Q: What does DFT-PBEsol give for PbHg₃Te₄ [Pm3̄m]?
A: The atomic volume is 28.7 Å3/atom.